## Zr3HfTi2GeSi2 (space group Amm2, #38)
DFT-HSE06 results
calculated band gap: 0.00 eV

## Ba3Zn2Ge4, (110) film, roughly 8 angstroms thick, using the ordered phase's crystallographic axes, outermost zinc atoms replaced by mercury
HSE12s results
calculated band gap: 0.00 eV

## Ti2MnIn (space group P4/mmm, #123), Zn replacing In (Zn_In), 1/8 substitution
DFT-PBEsol results
substitution energy: -0.04 eV

## TaFeAs (space group Pnma, #62), vanadium replacing Ta, 1/8 substitution
DFT (LDA) results
density of states within about 0.4 eV of the Fermi level: 0.639 states/eV per atom

## C15 TaV2 (space group Fd-3m, #227), Bi replacing Ta (Bi_Ta), 25% Bi doping
DFT-r2SCAN results
density of states within about 0.4 eV of the Fermi level: 1.012 states/eV per atom

## Sn6SiO8 (space group F-43m, #216), Mn replacing Sn (Mn_Sn), 8.33% Mn doping
DFT-PBEsol results
net spin moment of the cell: 5 μB
largest spin moment on one atom: 3.936 μB

## TaNbIn (space group I4mm, #107)
DFT-r2SCAN results
density of states within about 0.4 eV of the Fermi level: 0.737 states/eV per atom

## (11-20) HfZr2NbN4 surface (space group R3m, #160), thickness t = 4.8 Å
TM results
work function: 3.44 eV

## IrNi2 (space group I4/mmm)
DFT-r2SCAN results
lattice constant a: 2.630 Å
lattice constant c: 10.24 Å

## (100) Sc5AsSe5 surface (space group C2/m, #12), thickness t = 5.7 Å
DFT-PBEsol results
surface energy: 1.41 J/m2

## (010) Ga4AlAsSb4 surface (space group Cm, #8), thickness t = 4.3 Å
HISS results
calculated smallest direct gap: 2.188 eV

## TiAu4 (space group I4/m), Hf substituting for Au, 25% Hf
optB88-vdW results
density of states within about 0.4 eV of the Fermi level: 0.777 states/eV per atom